First-principles data

undercoordinated C atom with three Si neighbours near the interface of 4H-SiC/SiO₂ on the polar faces of the 4H-SiC, 0.8 Å into the 4H-SiC from interface 2, the C face, (000-1), of 4H-SiC against SiO2, total charge 0, reaction: C• + H2 → C-H + H
functional: hybrid DFT (HSE06)
remark: one path at one site in one model; the H2 is bound to the site; the released atom ends up bonded, not free; this method missed its lab check
initial-state energy, EIS, with the lone neutral dangling bond and H₂ in the gas phase as the energy zero: 1.14 eV
ΔEFS vs. DB⁰ + H₂(g): 0.16 eV
ΔE(∞), reactants and products each at infinite separation: 0.19 eV